## hydroxylated α-Al$_{2}$O$_{3}$ (0001) facet with bridge-bonded OH at a surface concentration of 15.3/nm², surface O atom (bonded to 2 Al, and to Al of the adsorbate; level with the adsorbate-free surface's top heavy atom) beside the adsorbed product of the step O-H* + AlBr3 → O-AlBr2* + HBr, coverage 0.73 per nm²
HSE06 ΔSCF on r2SCAN+rVV10 geometries results
remark: its lab check passed, but had no case like this; the product may have lower forms
O 1s core-level binding energy (CLBE, from the surface's pre-adsorption vacuum level, aligned to one measured peak): 534.02 eV
oxygen 1s core-electron binding energy shift (ΔCEBE) from the same level in the substrate: -0.13 eV

## α-quartz SiO2(0001) with 9.7 geminal silanols per nm², surface O atom (bonded to H and Si, and to Si of the adsorbate; donating an H bond to O; 0.1 Å below the adsorbate-free surface's top heavy atom) beside intact adsorbed SiF2, coverage 0.70 per nm²
PBEsol ΔSCF on r2SCAN+rVV10 geometries results
remark: its lab check passed, but had no case like this
O 1s core-level binding energy (CLBE, from the surface's pre-adsorption vacuum level, aligned to one measured peak): 538.76 eV
oxygen 1s core-electron binding energy shift (ΔCEBE) from the same level in the substrate: 0.78 eV

## hydroxylated m-HfO$_{2}$($\bar{1}$11) with terminal and bridging OH coverages of 2.3 and 2.3 nm⁻², surface O atom (bonded to H and Hf, and to Si of the adsorbate; 0.3 Å above the adsorbate-free surface's top heavy atom) beside intact adsorbed SiMeCl3, coverage 0.76 per nm²
r2SCAN ΔSCF on r2SCAN+rVV10 geometries results
remark: its lab check passed, but had no case like this; at best metastable, as a reacted form is lower
O 1s core-level binding energy (CLBE, from the surface's pre-adsorption vacuum level, aligned to one measured peak): 538.21 eV
oxygen 1s core-electron binding energy shift (ΔCEBE) from the same level in the substrate: 3.00 eV
initial-state component of the O 1s binding energy shift with respect to the substrate line: 1.80 eV
relaxation contribution to the O 1s chemical shift with respect to the substrate peak: 1.20 eV